compound  space group  system  functional  remark  result
alpha-quartz SiO2  P3221  vacancy of O next to a vacancy of Si, net spin 0 μB at charge +2 and 1 μB at charge +1, in a metastable form at charge +2  HISS  a lower electronic state was found; it has rearranged away from the named sites; one charge is never the lowest (negative U); an unsure charge correction; such values missed their lab check  Franck–Condon shift d_FC in charge state +1, from the geometry of charge state +2 4.09 eV
monoclinic HfO₂  P2₁/c, no. 14  (F_O + V_O) complex, at O sites with 4 Hf neighbors (average 2.20 Å) and 3 Hf neighbors (average 2.08 Å), spin moment 1 μB in the +2 charge state and 0 μB in the +1 charge state, with the +2 charge state in a metastable structure  HISS  the pair isn't bound at some charges; such values missed their lab check  Franck–Condon shift d_FC in charge state +2, from the geometry of charge state +1 1.06 eV; electron–phonon coupling strength (Huang–Rhys factor) in charge state +2, from the geometry of charge state +1 32; 1D effective phonon energy ħΩ, charge +2, +2/+1 CCD 27 meV; Franck–Condon shift d_FC in charge state +1, from the geometry of charge state +2 1.06 eV; electron–phonon coupling strength (Huang–Rhys factor) in charge state +1, from the geometry of charge state +2 31; 1D effective phonon energy ħΩ, charge +1, +2/+1 CCD 28 meV
beta-Si₃N₄  P6₃/m, no. 176  Se_N, nitrogen site having 3 silicon neighbours, mean distance 1.73 Å, excess of spin-up over spin-down worth 0 μB at charge +1 and 1 μB at charge 0, charge +1 relaxed to a metastable form  r2SCAN  one charge is never the lowest (negative U); from an extrapolated curve; such values missed their lab check  Franck–Condon shift d_FC in charge state 0, from the geometry of charge state +1 2.15 eV
c-Si  -  Ag_Si, spin magnetic moments of 2 and 1 μB in charge states +1 and 0, respectively  HISS  the spin is unsure; such values missed their lab check  Franck–Condon shift d_FC in charge state +1, from the geometry of charge state 0 0.11 eV; electron–phonon coupling strength (Huang–Rhys factor) in charge state +1, from the geometry of charge state 0 6.3; 1D effective phonon energy ħΩ, charge +1, +1/0 CCD 18 meV; Franck–Condon shift d_FC in charge state 0, from the geometry of charge state +1 0.11 eV; electron–phonon coupling strength (Huang–Rhys factor) in charge state 0, from the geometry of charge state +1 6.3; 1D effective phonon energy ħΩ, charge 0, +1/0 CCD 17 meV
4H-SiC  P63mc  interstitial Ag, net spin 0 μB at charge +1 and 1 μB at charge 0  HISS  one charge is never the lowest (negative U); from an extrapolated curve; such values missed their lab check  Franck–Condon shift d_FC in charge state 0, from the geometry of charge state +1 1.58 eV